{"compound": "bare CaO(100)", "system": "top Ca atom (originally bonded to 5 O) carrying 2 Cl and 2 NH3 (the surface has 2 H on its O atoms), 1.37 nm² cell", "method": "r2SCAN+rVV10", "remark": "a state may be metastable", "atoms-in-molecules (AIM) Bader charge of Ca [e]": 1.54, "overall QTAIM (Bader) charge of the ligands [e]": -1.74, "outward relaxation of the Ca atom [angstrom]": 2.25, "d_min(Ca–surface) [angstrom]": 2.15, "number of bonds anchoring the calcium atom to the surface that remain": 1}